DFT-LDA run on SeO3 (space group P-421c) finished: theoretical smallest direct gap = 2.485 eV
DFT (PBEsol) run on Ti2PtCoSi4 (space group Pm) finished: formation energy = -0.59 eV/atom
HSE06 hybrid DFT run on TaNb11 (space group Cmmm) finished: volume = 17.9 Å³/atom
r2SCAN meta-GGA run on FeCuBa2O3S (space group P4/nmm), -1.2% biaxial strain in the (100) plane finished: density of states within about 0.4 eV of the Fermi level = 0.158 states/eV per atom, spin polarisation near the Fermi level = -29.98 %, largest spin moment on one atom = 3.978 μB, energy relative to the unstrained cell = 2.352 meV/atom, mean in-plane stress, positive in tension = -1.739 GPa
PET-OMat-S (machine-learned potential) run on NiRuTaSi3 (space group R3m) finished: lowest optical phonon at the zone centre (negative if imaginary) = 104.4 cm⁻¹
N12 run on TlKBr2 (space group R-3m), on the lattice of KTlI2 finished: shear modulus (Hill average) = 3.48 GPa, Young's modulus (Hill average) = 8.45 GPa, elastic constant C11 = 10.89 GPa, elastic constant C12 = 2.30 GPa, elastic constant C13 = 1.44 GPa
r2SCAN+rVV10 run on TiMg6O8 (space group Fm-3m) finished: volume = 9.9 Å³/atom
DFT (PBEsol) run on TaLuSe4 (space group P2/c) finished: volume = 23.7 Å³/atom
PET-OMat-S (machine-learned potential) run on Ta5V3 (space group P4/mmm), +2% biaxial strain in the (001) plane, other dimensions held finished: energy relative to the unstrained cell = 14.77 meV/atom, mean in-plane stress, positive in tension = 6.916 GPa
HSE06 hybrid DFT run on RbHSe (space group P21/m) (remark: without LO-TO splitting) finished: highest zone-center phonon frequency = 2386 cm-1
r2SCAN meta-GGA run on Ni3Pt2CoFe2 (space group Pmmm), at 4 GPa finished: longest distance from Co to its first shell of neighbours = 2.589 Å, change in volume = -1.756 %
DFT (PBEsol) run on purple gold (Al2Au), +1% biaxial strain in the (111) plane finished: density of states within about 0.2 eV of the Fermi level = 0.307 states/eV per atom, mean Fermi velocity = 10.77 10⁵ m/s, energy relative to the unstrained cell = 1.685 meV/atom, mean in-plane stress, positive in tension = 1.733 GPa
r2SCAN+SOC run on Cr2Ba3O8 (space group R-3m) finished: largest orbital moment on one atom, in size = 0.015 μB
DFT (PBEsol) run on GaHg2CuS4 (space group I-42m) finished: shear modulus (Hill average) = 22.66 GPa, Young's modulus (Hill average) = 61.51 GPa, elastic constant C11 = 87.52 GPa, elastic constant C12 = 60.79 GPa, elastic constant C13 = 63.86 GPa, elastic constant C33 = 95.26 GPa
r2SCAN+D3(BJ) run on GaAl5In2Te4S4 (space group Cm), +1.2% biaxial strain in the (100) plane finished: volume = 27.4 Å³/atom
DFT (PBEsol) run on Al2Pt2Co (space group Imm2) finished: density of states within about 0.2 eV of the Fermi level = 0.651 states/eV per atom
r2SCAN meta-GGA run on Re3Ge (space group Pm-3n) finished: theoretical band gap = 0.00 eV
GW (G₀W₀@r2SCAN) run on Sn5S2Se2Te (space group R3m) (remark: doubtful) finished: theoretical smallest direct gap = 0.270 eV
PET-OMat-S (machine-learned potential) run on GaFe2AgTe4 (space group P1) (remark: not the ground state) finished: transverse speed of sound in a polycrystal = 1.494 km/s, elastic Debye temperature = 161.1 K
r2SCAN meta-GGA run on Al2SrP2 (space group P63/mmc) finished: volume = 22.8 Å³/atom
HSE06 hybrid DFT run on AuTa2 (space group Fmmm) finished: theoretical band gap = 0.00 eV
GFN1-xTB (tight binding) run on NbMo3S4Se4 (space group P-6m2) (remark: doubtful: it relaxed to a cell whose proportions differ from the given one's by over 8%) finished: lowest optical phonon at the zone centre (negative if imaginary) = 10.54 cm⁻¹
DFT (PBEsol) run on CaCdPH (space group P63mc), -2% biaxial strain in the (0001) plane finished: mean electron effective mass = 0.44 m_e
r2SCAN meta-GGA run on Al4Ga2N3P3 (space group Cm) finished: mean electron effective mass = 0.29 m_e
PET-OMat-S (machine-learned potential) run on Al2LaBaO6 (space group P4/mmm) finished: elastic constant C44 = 95.57 GPa, Poisson's ratio (Hill average) = 0.293, longitudinal speed of sound in a polycrystal = 6.668 km/s, transverse speed of sound in a polycrystal = 3.608 km/s, elastic Debye temperature = 527.9 K
PET-MAD-S 1.6+D3(BJ) (machine-learned potential) run on Al2NP (space group R3m) finished: volume = 14.7 Å³/atom
HSE06+D3(BJ) run on BiBa2Sb3S8 (space group Cm) finished: theoretical band gap = 1.66 eV
HSE06 hybrid DFT run on Ag4MoTe4 (space group I-42m) (remark: doubtful: it includes the strain energy of another functional's geometry) finished: formation energy = -0.05 eV/atom
r2SCAN meta-GGA run on CuPt3Ge6 (space group R-3m), +1% uniaxial strain along [0001] finished: volume = 17.6 Å³/atom
DFT-LDA run on Sn4NiAuPd2 (space group P-3m1) (remark: doubtful: it includes the strain energy of another functional's geometry) finished: formation energy = -0.40 eV/atom
MACE-MPA-0 (machine-learned potential) run on AlIn6Sb3As4 (space group R3m) finished: elastic constant C44 = 27.35 GPa, Poisson's ratio (Hill average) = 0.329, longitudinal speed of sound in a polycrystal = 3.464 km/s, transverse speed of sound in a polycrystal = 1.750 km/s, elastic Debye temperature = 199.7 K
HSE06+D3(BJ) run on TaZrHfS6 (space group P3m1), at 2 GPa finished: theoretical band gap = 0.00 eV